Computed values

Cs2AcScSe4 (P2/m)
functional: r2SCAN+rVV10
hole mass (at 6° from a): 0.41 m_e
hole mass (along b): 1.1 m_e
hole mass (at 6° from the normal to the ab plane): 3.5 m_e

Cl6 In1 Mg1 Np1 (No. 163)
functional: r2SCAN+rVV10
hole mass (in the ab plane): 21 m_e

Tl3ScS3 (P21/m)
functional: r2SCAN+rVV10
hole mass (along a): 0.22 m_e
hole mass (along b): 0.42 m_e

As2 Ba1 O8 Ru1 (No. 147)
functional: r2SCAN
hole mass (in the ab plane): 5.8 m_e
hole mass (along c): 36 m_e

M-GdNbO4
functional: r2SCAN
hole mass (at 15° from the normal to the ab plane): 1.3 m_e
hole mass (at 15° from a): 2.2 m_e
hole mass (along b): 6.9 m_e

C13H10ClNO3S (P-1)
functional: r2SCAN+rVV10
hole mass (at 6° from a): 7.6 m_e
hole mass (at 16° from [01−1]): 44 m_e

LiInSi2O6 pyroxene
functional: r2SCAN
hole mass (along b): 3.5 m_e
hole mass (at 17° from [10−1]): 4.9 m_e
hole mass (at 17° from [101]): 9.6 m_e

C24H20Mn3N10O10 (P-1)
functional: r2SCAN+rVV10
hole mass (at 4° from c): 12 m_e